First-principles data

Within DFT-PBEsol, Sc$_2$Y$_2$GaN$_5$ (space group R-3m, rhombohedral) (remark: doubtful: the gap is so narrow that the bands may be inverted) is found to have an orientationally averaged effective hole mass (harmonic average) of 0.539 m_e.